First-principles data

Te₂SeO₇ (Pmn2₁), Cu substituting for Te (CuTe) | r2SCAN+rVV10, against HSE06's band edges | donor ionization energy 3.73 eV | acceptor level above the VBM 0.82 eV | ionization energy of the deepest defect level, measured from the nearer band edge 2.05 eV | defect luminescence band maximum 2.03 eV | classical barrier for nonradiative carrier capture 1.24 eV
InS (Pnnm), Pd on In's site | r2SCAN, against HSE06's band edges | donor ionization energy 1.87 eV | acceptor level above the VBM 1.03 eV | ionization energy of the deepest defect level, measured from the nearer band edge 1.03 eV | defect luminescence band maximum 0.84 eV | classical barrier for nonradiative carrier capture 0.55 eV
Hf₇SiO₁₆ (P1), Pb substituting for Hf (PbHf) | r2SCAN, against HSE06's band edges | donor ionization energy 5.17 eV | acceptor level above the VBM 3.13 eV | ionization energy of the deepest defect level, measured from the nearer band edge 2.96 eV
Sr₃MoO₆ (R3̄), interstitial C (Cᵢ) | r2SCAN, against HSE06's band edges | donor ionization energy 0.70 eV | ionization energy of the deepest defect level, measured from the nearer band edge 1.70 eV